{"compound": "layered LiRhO2", "space_group": "R-3m", "system": "(11-20) surface, 7.6 Å film", "method": "PBEsol", "surface energy [J/m²]": 2.17}
{"compound": "HfV5", "space_group": "P2/m", "method": "PET-OMAD-S (machine-learned potential)", "volume [Å³ per atom]": 14.3}
{"compound": "Pb3S2Se", "space_group": "P21/m", "method": "MACE-MPA-0 (machine-learned potential)", "formation energy [eV per atom]": -0.55}
{"compound": "Cs2Te3", "space_group": "Cmc21", "system": "(110) surface, 13.7 Å film", "method": "r2SCAN", "surface energy [J/m²]": 0.15}
{"compound": "KH4F5", "space_group": "C2/c", "system": "Mg substituting for K, 1 in 4", "method": "r2SCAN+SOC", "calculated widest gap near the Fermi level [eV]": 8.022, "calculated gap between filled and empty levels [eV]": 0.000}
{"compound": "Sc3RhNi2", "space_group": "P4/mmm", "system": "(101) surface, 9.0 Å film", "method": "r2SCAN", "surface energy [J/m²]": 1.95}
{"compound": "CeCu2In", "space_group": "Fm-3m", "system": "Ag substituting for Cu, 1 in 16", "method": "HSE06", "remark": "doubtful: it includes the strain energy of another functional's geometry", "substitution energy [eV]": -0.01}
{"compound": "VSnS4", "space_group": "Imma", "system": "(110) surface, 9.8 Å film", "method": "r2SCAN+rVV10", "work function [eV]": 5.88}